CrRu$_{2}$MgZn (No. 59) by GGA-PBEsol => ρ 8.257 g/cm3, average distance from each atom to its closest neighbor 2.561 angstrom, a-axis length 2.902 angstrom, lattice parameter b 16.51 angstrom, c-axis length 5.773 angstrom, average Mg-site bond length (14 nearest neighbors) 2.890 angstrom